[transition-state theory on HSE06-D3(BJ)//r²SCAN+rVV10] hydroxylated m-HfO2(-111) (2.3 terminal OH/nm², 2.3 bridging OH/nm²), reaction O-H* + HfCp(NMe2)3 → O-Hf(C5H5)(NMe2)2* + HNMe2 (HfCp(NMe2)3 = (cyclopentadienyl)tris(dimethylamido)hafnium), 1.31 nm² cell, gas at 10 Pa (remark: r2SCAN+rVV10 missed its lab check on sticking probabilities; a lower path may exist): log10 of the reverse rate constant in s⁻¹ at 250 °C = 9.7, log10 of the reaction probability at 250 °C = 0.0